Calculated properties

compound & space group & system & method & remark & result \\
\hline
ordered NiGe$_{0.25}$Si$_{0.75}$ & R3, #146 & (0001) biaxial strain, ε = -0.5% & PBEsol & - & average volume per atom 11 A^3/atom \\
vacancy-ordered double perovskite TiCs$_2$Cl$_6$ & - & - & HSE03 & - & calculated E$_g$ (direct) 3.382 eV \\
MoS2 & - & sheet, +2% biaxial strain in its plane & LAK & - & electron affinity (EA) 4.9 eV \\
TaSiCSn & P3m1, #156 & - & PBE & - & enthalpy of formation 0.3 eV atom⁻¹ \\
ordered InSe$_{0.5}$S$_{0.5}$ & P2$_1$/m, #11 & - & PBE+D3(BJ) & without LO-TO splitting & highest Γ-point phonon frequency 284 cm-1 \\
vacancy-ordered layered perovskite Bi$_2$Cs$_3$Br$_9$ & - & uniaxial strain ∥ [1$\bar{1}$00]: +4.5% & PBE+D4 & - & direction-averaged hole mass m$_h$ (harmonic mean) 1.067 m_0 \\
PbCu$_2$Gd$_2$ & P4/mbm, #127 & - & PBE+U & - & net magnetization 0.0 μ_B/atom \\
ordered Ge$_{0.25}$Si$_{0.75}$C & Cm, #8 & - & PBEsol & - & a 11.58 Å; b 3.118 Å; c lattice constant 5.400 Å; ρ$_{calc}$ 3.944 g cm⁻³; average distance from each atom to its closest neighbor 1.896 Å; lattice parameter β (conventional cell) 117.8 ° \\